Calculated properties

Within HSE06, Ta substituting for Hf in HfZrCTe [P-3m1] (1 in 8) is found to have an electronic density of states near the Fermi level (within about 0.4 eV) of 0.239 states/eV per atom.

Within MACE-MPA-0 (machine-learned potential), Ti2V2Si3 [C2/m] is found to have a bulk modulus B of 152 GPa.

Within HSE06, As substituting for Te in Mg2SiTe4 [I-42m] (1 in 20) is found to have a unit-cell parameter a of 6.620 Å, a cell length c of 11.03 Å, an average distance from the dopant site to its 3 nearest neighbors of 2.535 Å and a volume change per atom of -0.493 %.

A neutral Mn-site vacancy in MnCl2Br2 [P-1] (relative to the pure elements, supercell of 30 atoms) was studied in PET-OMat-S (machine-learned potential) (remark: doubtful: it includes the strain energy of another functional's geometry), where its formation energy equals 3.51 eV.

Within optB88-vdW, Hf3CoGe2 [Pnma] (remark: doubtful: it includes the strain energy of another functional's geometry) is found to have a ΔEf of -0.58 eV/atom.

A substitutional Co impurity at the Fe site (site 1 of 3) in Fe6Pt3PdNi2 [P4/mmm] (16.7% Co-doped) was studied in AM05, where its electronic density of states near the Fermi level (within about 0.4 eV) equals 0.929 states/eV per atom, its degree of spin polarisation around EF equals -54.19 %, its cell spin magnetic moment equals 18.44 Bohr magnetons and its largest single-site spin moment (m_max) equals 2.833 Bohr magnetons.

A neutral Sc-site vacancy (6-fold site) in Sc5CuS8 [F-43m] (28 atoms/cell) was studied in HSE06, where its theoretical max. energy gap near EF equals 1.194 eV, its theoretical gap between the highest occupied and lowest unoccupied levels equals 0.324 eV, its cell spin magnetic moment equals 3 Bohr magnetons and its largest single-site spin moment (m_max) equals 0.421 Bohr magnetons.

Ta3VB4 [Cm] was studied in PBEsol, where its volume per atom equals 10.6 Å3/atom.

MgCd2Y3Au2Ag [Amm2] was studied in rMS-RPBEl, where its ΔEf equals -0.66 eV/atom.

YAgSeTe [Cmm2] was studied in r2SCAN, where its unit-cell parameter a equals 9.458 Å, its b-axis lattice constant equals 10.37 Å and its cell length c equals 4.423 Å.

A neutral Mg-site vacancy (next to 1 Ga, 10 Mg and 1 Sn) in Mg14GaSn [P-6m2] (relative to the pure elements, supercell of 32 atoms) was studied in LDA (remark: doubtful: it includes the strain energy of another functional's geometry), where its formation energy equals 0.87 eV.

Mo2Co3Rh3 [Pm] was studied in HSE06 (remark: doubtful: it includes the strain energy of another functional's geometry), where its ΔEf equals -0.10 eV/atom.